We ran rev-vdW-DF2 on Vac_Te^× (next to 6 Ge) in GaGe2SbTe5 [P3m1] (36-atom cell) and found that its average outward breathing displacement of the defect's nearest neighbours is 0.015 angstrom and its greatest distance moved by any host atom is 0.209 angstrom.
We ran MACE-MPA-0 (machine-learned potential) on Vac_Al^× in InAlAsSb [P2221] (32-atom cell, from the pure elements) and found that its ΔE_f is 1.65 eV.
When C_P (next to 4 Mo and 2 W) in tantalum tungsten molybdenum phosphide TaWMoP3 [Amm2] (16.7% C) is calculated with r²SCAN+rVV10, the DOS near E_F (about ±0.4 eV) is 0.363 states/eV per atom.
When ordered In0.4Sc0.6N [Immm] is calculated with DFT-PBEsol, the V/N is 11.8 A^3/atom.
We ran DFT-PBEsol on a (111) slab of ruthenium germanide RuGe2 [Fm-3m] (6.8 Å film) and found that its surface energy σ is 0.80 J/m².
We ran DFT-PBEsol on a (111) slab of c-elemental silicon (6.3 Å film, hydrogen-capped) and found that its centre-to-centre vertical distance between the film's highest and lowest atoms other than hydrogen is 3.869 angstrom and its smallest separation between two non-hydrogen atoms is 2.348 angstrom.
We ran DFT-PBE on Be3PBi [Pmm2] and found that its V/N is 16.5 A^3/atom.
We ran DFT-PBEsol on Zr2PtCu [P4/mmm] and found that its DOS near E_F (about ±0.2 eV) is 0.894 states/eV per atom and its Fermi velocity averaged over the Fermi surface is 3.759 10⁵ m/s.
We ran DFT (LDA) on a (010) slab of In2Al2PAs3 [Cm] (8.2 Å film) (remark: doubtful: it includes the strain energy of another functional's geometry) and found that its surface energy σ is 0.77 J/m².
We ran DFT-PBE on a (100) slab of BaClBr [P4/nmm] (12.3 Å film) and found that its ionisation energy is 7.27 eV.
We ran DFT (LDA) on InAlPSb [Pm] and found that its formation energy is -0.19 eV atom⁻¹.
When HfTaZr2Ti4Si8 [Cm] is calculated with revTPSS, the theoretical band gap is 0.00 eV.
We ran r²SCAN+D4 on a (11-20) slab of ordered Hg0.5Zn0.5O [P3m1] (5.1 Å film) and found that its surface energy σ is 0.62 J/m².
We ran DFT-PBEsol on a two-dimensional crystal of Cr4O4Br3Cl and found that its theoretical band gap is 0.52 eV.
When the (010) surface of WP2 [Cmc21] (16.8 Å film) is calculated with DFT-PBE, the electron work function is 4.94 eV.
We ran DFT-PBEsol on the molybdenum cobalt boride MoCo2B4 [Immm] and found that its formation energy is -0.48 eV atom⁻¹.
We ran DFT-PBEsol on the (11-20) surface of SrPbF4 [R-3m] (4.1 Å film) and found that its ionisation energy is 6.61 eV.
When MgHfO3 (magnesium hafnate) [R-3] is calculated with DFT-PBE, the static dielectric constant is 14.9.
When Vac_N^× in HfNbCN [P-6m2] (32-atom cell) is calculated with DFT-PBEsol, the average outward breathing displacement of the defect's nearest neighbours is -0.007 angstrom and the greatest distance moved by any host atom is 0.074 angstrom.
When Ge7C [P-43m] is calculated with DFT (LDA), the DOS near E_F (about ±0.4 eV) is 0.084 states/eV per atom, the arithmetic mean of the Voigt and Reuss shear moduli is 60.76 GPa, the aggregate Young's modulus Y (VRH) is 148.4 GPa, the maximum zone-centre vibrational frequency of the computational cell is 509.7 cm-1, the mixing enthalpy (reference states: Ge and C, both in space group Fd-3m) is 314.4 meV atom⁻¹ and the polycrystalline Poisson's ratio ν (Hill average) is 0.222.
When Ni_Fe in Sc-Ta-Fe compound ScTaFe2 [Fm-3m] (1 in 16) is calculated with PET-OMat-S (machine-learned potential), the substitutional energy is 0.00 eV.
We ran HSEsol on a two-dimensional crystal of ordered AlTe0.5Se0.5 (remark: doubtful) and found that its conduction band minimum below the vacuum level is 3.71 eV.
We ran DFT-r2SCAN on a (111) slab of diamond-cubic germanium (19.7 Å film, hydrogen-capped) (remark: doubtful: it includes the strain energy of another functional's geometry) and found that its surface formation energy with respect to the bulk and H2 molecules is 0.315 J/m².
Experimentally, Co (β (HCP), P63/mmc) has a mean surface energy of 2.1 J/m². We ran DFT-PBEsol on the (0001) surface of hcp Co [P63/mmc] (13.9 Å film) and found that its surface energy σ is 2.52 J/m².